Calculated properties

Ca3CoMnO6 (space group R-3c), neutral Co on the Mn site (Co_Mn), 44-atom host supercell | r2SCAN | M_tot per cell: 22 μ_B | maximum site-projected spin moment: 2.743 μ_B
F3GaRb (space group P1), neutral interstitial Cu atom (Cu_i), 30-atom host supercell | PBEsol | M_tot per cell: 1 μ_B | maximum site-projected spin moment: 0.148 μ_B
La4O9Sr3 (space group R3), neutral Sr on the La site (Sr_La) (site 2 of 4), 32-atom host supercell | HLE16 | M_tot per cell: 0.995 μ_B | maximum site-projected spin moment: 0.167 μ_B
Zn2GeO4 (zinc orthogermanate) (space group I4_1/amd), substitutional In on the Ge site (In_Ge), substituted fraction x = 1/4 | EV93 | M_tot per cell: 0.939 μ_B | maximum site-projected spin moment: 0.102 μ_B